{"formula": "orthorhombic MgZn2S3", "sg": "Cmc21, no. 36", "xc": "MS1", "formation energy per atom [eV atom⁻¹]": -1.05}